DFT results

O4RuW (Cmmm) was studied in r2SCAN+rVV10, where its density of states within about 0.2 eV of the Fermi energy equals 0.414 states/eV per atom. C2FeSc2(0 1 0) surface (C2/m) (9.2 Å thick film) was studied in r2SCAN+rVV10, where its density of states within about 0.2 eV of the Fermi energy equals 0.451 states/eV per atom, its spin polarisation near the Fermi level equals 3.37 % and its maximum atom-resolved spin moment equals 1.958 μ_B. The (001) surface of SrCuMnTe3 (P21/m) (9.0 Å film) was studied in LDA, where its density of states within about 0.2 eV of the Fermi energy equals 0.488 states/eV per atom, its spin polarisation near the Fermi level equals 83.17 % and its maximum atom-resolved spin moment equals 4.013 μ_B. Within HLE17, a (101)-oriented slab of AuCa4Pt (approximately 12 Å thick, {111} in cubic notation) is found to have a density of states within about 0.2 eV of the Fermi energy of 0.397 states/eV per atom. A (001)-oriented slab of CSiTi3 (approximately 12 Å thick, indexed in the ordered unit cell, with Ta on the outermost Ti sites) was studied in optB88-vdW, where its density of states within about 0.2 eV of the Fermi energy equals 0.642 states/eV per atom. CCrGeMn2 (I4/mcm) was studied in PBEsol (remark: doubtful), where its density of states within about 0.2 eV of the Fermi energy equals 0.816 states/eV per atom, its spin polarisation near the Fermi level equals -39.02 %, its arithmetic mean of the Voigt and Reuss shear moduli equals 113.9 GPa, its polycrystalline Young's modulus (Hill) equals 292.8 GPa, its elastic tensor component C11 equals 430.7 GPa and its elastic tensor component C12 equals 136.4 GPa. The (11-20) surface of Ba2RhNi (R3m) (8.5 Å film) was studied in PBEsol, where its density of states within about 0.2 eV of the Fermi energy equals 1.103 states/eV per atom, its spin polarisation near the Fermi level equals -2.71 % and its maximum atom-resolved spin moment equals 0.028 μ_B. Within r2SCAN-L, a (110)-oriented slab of GaMg4Zn (thickness ~12 Å, Al replacing the outermost Ga atoms) is found to have a density of states within about 0.2 eV of the Fermi energy of 0.463 states/eV per atom. Within HSE06, Cu2LaP2(1 0 0) surface (P4/nmm) (8.4 Å thick film) is found to have a density of states within about 0.2 eV of the Fermi energy of 0.116 states/eV per atom. Within WC, a (100)-oriented slab of Au3Mn (thickness ~8 Å, Ag replacing the outermost Au atoms) is found to have a density of states within about 0.2 eV of the Fermi energy of 0.530 states/eV per atom and a maximum atom-resolved spin moment of 4.378 μ_B. Mo4Nb(0 1 0) surface (Fmmm) (4.5 Å thick film) was studied in r2SCAN+SOC, where its density of states within about 0.2 eV of the Fermi energy equals 0.862 states/eV per atom. Within r2SCAN+D3(BJ)-ATM, Cu4Pt5 (I4/mmm) is found to have a density of states within about 0.2 eV of the Fermi energy of 0.837 states/eV per atom. hexagonal close-packed Ba(10-10) surface (15.0 Å thick film) was studied in LDA, where its density of states within about 0.2 eV of the Fermi energy equals 1.699 states/eV per atom. Within PBEsol, a (100)-oriented slab of PS2Sc4Si (thickness ~10 Å, Lu replacing the outermost Sc atoms) (remark: doubtful) is found to have a density of states within about 0.2 eV of the Fermi energy of 0.258 states/eV per atom. A (010) film of Y2NiGe (about 8 Å thick (on the ordered crystal's own axes), with Fe for the outermost Ni) was studied in PBEsol, where its density of states within about 0.2 eV of the Fermi energy equals 0.869 states/eV per atom, its spin polarisation near the Fermi level equals -38.62 % and its maximum atom-resolved spin moment equals 1.712 μ_B. Within r2SCAN, BaPtZn3(0 1 0) surface (Cmc21) (12.0 Å thick film) is found to have a density of states within about 0.2 eV of the Fermi energy of 0.459 states/eV per atom. Ag4Al3(11-20) surface (R3m) (4.4 Å thick film) was studied in LDA (remark: doubtful), where its density of states within about 0.2 eV of the Fermi energy equals 0.489 states/eV per atom. Within PBEsol, HfN5Ti2Zr2(0 0 1) surface (Immm) (15.6 Å thick film) (remark: doubtful) is found to have a density of states within about 0.2 eV of the Fermi energy of 0.458 states/eV per atom. Within HSE12s, TaPt3Ni (C2/c) is found to have a density of states within about 0.2 eV of the Fermi energy of 0.544 states/eV per atom. GaTi3(1 1 1) surface (Pm-3m) (9.2 Å thick film) was studied in WC, where its density of states within about 0.2 eV of the Fermi energy equals 1.484 states/eV per atom. Within r2SCAN+rVV10, Al4Ni2PtRu(1 1 0) surface (P4mm) (6.4 Å thick film) is found to have a density of states within about 0.2 eV of the Fermi energy of 0.407 states/eV per atom. Within LDA, B2CLaPt2 (I4/mmm) is found to have a density of states within about 0.2 eV of the Fermi energy of 0.373 states/eV per atom. CrB-type HfAl (Cmcm) was studied in LDA, where its density of states within about 0.2 eV of the Fermi energy equals 0.604 states/eV per atom and its mean carrier speed at the Fermi energy equals 4.494 10⁵ m/s. Co4Rh (R-3m) was studied in PBEsol, where its density of states within about 0.2 eV of the Fermi energy equals 1.265 states/eV per atom, its spin polarisation near the Fermi level equals -39.96 % and its maximum atom-resolved spin moment equals 1.778 μ_B. Within r2SCAN+D3(BJ), the (101) surface of La6Sn3O2 (I4/mmm) (9.5 Å film) is found to have a density of states within about 0.2 eV of the Fermi energy of 0.792 states/eV per atom. A (001)-oriented slab of Ni3Rh2 (approximately 13 Å thick, {110} in cubic notation) was studied in PBEsol, where its density of states within about 0.2 eV of the Fermi energy equals 1.920 states/eV per atom, its spin polarisation near the Fermi level equals -28.51 % and its maximum atom-resolved spin moment equals 0.713 μ_B. The (11-20) surface of InAuCuBi (P3m1) (6.5 Å film) was studied in MS-PBEl, where its density of states within about 0.2 eV of the Fermi energy equals 0.518 states/eV per atom. AuNi2Sn4 (R-3m) was studied in HSEsol, where its density of states within about 0.2 eV of the Fermi energy equals 0.290 states/eV per atom. The (11-20) surface of Ba2PdGe (R3m) (6.7 Å film) was studied in PBEsol, where its density of states within about 0.2 eV of the Fermi energy equals 1.124 states/eV per atom. Within PBEsol, In2LaPdRh(1 0 0) surface (P4/nmm) (6.8 Å thick film) is found to have a density of states within about 0.2 eV of the Fermi energy of 0.671 states/eV per atom. Within PBEsol, the (100) surface of MgHfZn (P4/nmm) (6.4 Å film) is found to have a density of states within about 0.2 eV of the Fermi energy of 0.772 states/eV per atom. Within HSE06, N3Ti4(1 0 0) surface (I4/mmm) (8.4 Å thick film) is found to have a density of states within about 0.2 eV of the Fermi energy of 0.396 states/eV per atom.